First-principles data

Calculations on LaLuO3 in C2/m with MACE-MPA-0+D3(BJ) (machine-learned potential) yield a formation energy of -3.72 eV per atom. Calculations on HgMg$_{3}$S$_{4}$ in No. 8 with DFT (PBE) yield a formation energy of -1.09 eV per atom. Calculations on NbN in Fm-3m with DFT (PBE) yield a formation energy of -0.99 eV per atom. Measurements on NbN (phase not stated) find a formation enthalpy of -56.2 kcal/mol (298 K). With DFT (PBE), we obtain for RbMoIn$_{2}$F$_{6}$ in No. 225 a formation energy of -2.07 eV per atom. Calculations on NaInTe$_{2}$ in No. 140 with DFT (PBE) yield a formation energy of -0.58 eV per atom. Calculations on WTiMo2S8 in Pm with rev-vdW-DF2 yield a formation energy of -1.03 eV per atom. With DFT (r2SCAN), we obtain for LiInTe2 in P3m1 a formation energy of -0.71 eV per atom. With DFT (PBE), we obtain for CoCuAl5 in Cm (remark: doubtful: it includes the strain energy of another functional's geometry) a formation energy of -0.13 eV per atom. With revPBE+D3(BJ), we obtain for Mg$_{5}$Cd$_{2}$O$_{7}$ in No. 139 a formation energy of -2.09 eV per atom. With DFT (PBE), we obtain for MgLaAlO4 in I4mm a formation energy of -2.47 eV per atom. With DFT (PBE), we obtain for MnTi$_{2}$C$_{2}$ in No. 127 a formation energy of -0.50 eV per atom. With DFT (PBEsol), we obtain for Li18Ga5Si3 in P3m1 (remark: doubtful: it includes the strain energy of another functional's geometry) a formation energy of -0.24 eV per atom. With DFT (PBEsol), we obtain for In2NP in P3m1 a formation energy of 0.07 eV per atom. With MACE-MPA-0 (machine-learned potential), we obtain for AuBiNCl in R3m (remark: doubtful: it includes the strain energy of another functional's geometry) a formation energy of 0.40 eV per atom. Calculations on CsAg$_{2}$Fe$_{2}$F$_{7}$ in No. 139 with PBE+U yield a formation energy of -2.16 eV per atom. Calculations on Mn$_{3}$Cr$_{3}$O$_{8}$ in No. 166 with DFT (r2SCAN) (remark: not the ground state; doubtful: it includes the strain energy of another functional's geometry) yield a formation energy of -2.26 eV per atom. With DFT (r2SCAN), we obtain for CuAsTe$_{2}$ in No. 166 a formation energy of 0.06 eV per atom. Calculations on Au$_{2}$BiScO$_{4}$ in No. 164 with DFT (PBEsol) yield a formation energy of -1.44 eV per atom. Calculations on BaCaHf2O6 in P4/mmm with DFT (r2SCAN) yield a formation energy of -3.67 eV per atom. With DFT (PBEsol), we obtain for Pb$_{3}$Hg$_{3}$S$_{3}$TeSe$_{2}$ in No. 157 a formation energy of -0.18 eV per atom. With DFT (PBE), we obtain for Fe$_{2}$B$_{2}$Si in No. 63 a formation energy of -0.05 eV per atom. With PBE+D3(BJ), we obtain for Al$_{4}$TeSe$_{2}$S in No. 156 a formation energy of -0.59 eV per atom. Calculations on ErTbNi$_{2}$Al$_{8}$ in No. 65 with DFT (PBE) yield a formation energy of -0.38 eV per atom. Calculations on ZnGeN$_{2}$ in No. 156 with DFT-LDA (remark: doubtful: it includes the strain energy of another functional's geometry) yield a formation energy of -0.44 eV per atom.